First-principles data

| crystal | symmetry | theory | remark | piezoelectric strain tensor component d14 [pC/N] | piezoelectric strain tensor component d16 [pC/N] | piezoelectric strain tensor component d21 [pC/N] | piezoelectric strain tensor component d22 [pC/N] | piezoelectric strain tensor component d23 [pC/N] | piezoelectric strain tensor component d25 [pC/N] |
|---|---|---|---|---|---|---|---|---|---|
| monoclinic CaGe4O9 | C2 | r²SCAN | signs depend on the cell's orientation | -6.4 | -22.6 | -0.5 | -7.7 | 2.3 | -2.2 |